N on Si's site near the interface of pseudomorphic Si0.75Ge0.25 on Si(001), d_int = 7.2 Å (in Si, from interface #1) by HISS (remark: one site in one model; shallow levels aren't counted) -> equilibrium charge state with EF = E_VBM of Si0.75Ge0.25 1 e, favored charge state under n-type-limit conditions, EF = EC of Si0.75Ge0.25 -1 e
wurtzite aluminum nitride (space group P63mc), aluminum-site zirconium next to the aluminum vacancy, charge -1, spin 1/2, about C1 symmetry, nucleus: Al with 4 N at 1.88 to 1.90 Å, 4.6 Å from the atom with the most spin by PBEsol on HSE06 geometries (remark: the isotropic part lacks core polarization) -> isotropic ²⁷Al HFCC 5.93 MHz, ²⁷Al anisotropic hyperfine constant b (A∥ = a + 2b) 1.23 MHz
HfSi2 (space group Cmcm), C49 structure, axes c < a < b, in tension along [100], other stresses relaxed by RPBE (remark: not checked against measurements; in r2SCAN an instability sets in before the peak) -> engineering strain corresponding to the ideal tensile strength 21 %
amorphous In-Ga-Zn oxide (In:Ga:Zn = 3:1:1), Zn atom (bonded to 4 O at 1.82 to 2.00 Å), defect-free, quenched sample 6 by LAK on r2SCAN geometries (remark: such values missed their lab check; a learned potential made the glass) -> C_Q(⁶⁷Zn) -26.2 MHz
In-Ga-Zn oxide (amorphous, 1:1:2 metal atomic ratio), O atom (neighbours Ga at 1.86 Å (which has 4 O), Zn at 1.97 Å (4 O), Zn at 2.10 Å (4 O), In at 2.39 Å (6 O)), melt-quench model no. 7, without defects, 1 eV smearing, energy calibration from the experimental ZnO peak position by LAK with a full core hole on r2SCAN geometries (remark: not checked against measurements; a learned potential made the glass) -> O K-edge XAS peak cross-section (1st of 2 peaks) 1.51 Mb, peak absorption cross section at the oxygen K edge (2nd peak out of 2) 0.44 Mb
zinc-blende gallium arsenide, gallium-site boron next to gallium on the arsenic site, charge -1, spin 1/2, about Cs symmetry, nucleus: As with 4 Ga at 2.45 to 2.46 Å, 4.1 Å from the atom with the most spin, mean of 2 alike by r2SCAN on HSE06 geometries -> N↑ − N↓ in the atom's Voronoi cell 0.018 electrons
dissociation of adsorbed Al(CH₃CH(CH₂)CH₃)2(EtCp) into Al(CH₃CH(CH₂)CH₃)(EtCp) and CH₃CH(CH₂)CH₃, both adsorbed, on Al/Ru-terminated RuAl(110) by harmonic transition-state theory on optB88-vdW//rev-vdW-DF2 (remark: the same calculation in rev-vdW-DF2 missed its lab check on barriers) -> log10 of the reactive uptake coefficient per gas-surface collision at T = 300 °C 0.0
cubic zinc selenide, vacant Zn lattice site, defect charge -2, concentration 1e20 cm⁻³, carrier-phonon scattering not included by PBEsol (partly with r2SCAN force constants) + T-matrix and Boltzmann transport (remark: the same calculation in r2SCAN missed its lab check on dopants that give free carriers; the defect's scattering is probably a little low; a lower structure may have been missed; this charge state may not be the stable one) -> κ_lat(200 K) 15.1 W/m-K, κ_lat(400 K) 8.56 W/m-K, κ_lat(600 K) 5.85 W/m-K